First-principles data

According to r2SCAN, Ti5WMn4 [P4/mmm, #123] (pressure: 4 GPa) has a unit cell dimension a of 2.953 Å, a unit-cell edge length c of 15.28 Å, a density of 8.012 g/cm³, a mean nearest-neighbour distance of 2.551 Å, a shortest Ti nearest-neighbour distance of 2.500 Å and a longest Ti–X distance (X = first-shell neighbor) of 2.953 Å.
According to HSE06, TiZrCN [R3m, #160] (remark: doubtful: it includes the strain energy of another functional's geometry) has a formation enthalpy of -1.44 eV/atom.